Computed values

1. a-Ga-Zn-O (cation ratio Ga:Zn = 1:1), Zn atom (with a share of the trapped electrons; neighbours O at 1.92, 2.05 and 2.29 Å; nearest metal Ga at 2.33 Å; 4.18 Å from the defect) at interstitial H (charge -1; as a hydroxyl; nearest metals Zn at 2.4 Å, Zn at 2.4 Å, Zn at 2.5 Å, Zn at 2.6 Å and Ga at 2.7 Å): r2SCAN (remark: not checked against measurements; a learned potential made the glass; metals trap two of the electrons; includes a lasting rearrangement of the glass; without the cell's charged background, about 0.2 eV higher per unit of positive charge; with the core hole its sign may differ) Zn 1s XPS binding energy shift (initial-state approximation) referenced to the mean of all Zn sites in the defect-free film 0.49 eV, initial-state zinc 1s core-electron binding energy minus that of the same atom without the defect 0.37 eV
2. a-In-Zn-O (cation ratio In:Zn = 1:3), Zn atom (bonded to 3 O and 1 H; to 4 O without the defect; 1.68 Å from the defect) at interstitial H (charge -1; as H on metal; nearest metals Zn at 1.6 Å, Zn at 1.7 Å, Zn at 2.7 Å, In at 2.9 Å and Zn at 3.2 Å): r2SCAN (remark: not checked against measurements; a learned potential made the glass; usually not the lowest form at this charge; includes a lasting rearrangement of the glass; without the cell's charged background, about 0.2 eV higher per unit of positive charge; with the core hole its sign may differ) Zn 1s XPS binding energy shift (initial-state approximation) referenced to the mean of all Zn sites in the defect-free film 0.79 eV, initial-state zinc 1s core-electron binding energy minus that of the same atom without the defect 0.26 eV
3. a-In-Zn-O (cation ratio In:Zn = 1:5), Zn atom (bonded to 3 O; to 4 O without the defect; 2.43 Å from the defect) at interstitial H (charge -1; as a hydroxyl; nearest metals Zn at 2.4 Å, Zn at 2.4 Å, Zn at 2.4 Å, Zn at 2.6 Å and Zn at 2.7 Å): r2SCAN (remark: not checked against measurements; a learned potential made the glass; metals trap two of the electrons, and in HSE06 such forms are almost never as stable as charge +1; includes a lasting rearrangement of the glass; without the cell's charged background, about 0.2 eV higher per unit of positive charge; with the core hole its sign may differ) Zn 1s XPS binding energy shift (initial-state approximation) referenced to the mean of all Zn sites in the defect-free film 1.06 eV, initial-state zinc 1s core-electron binding energy minus that of the same atom without the defect 0.79 eV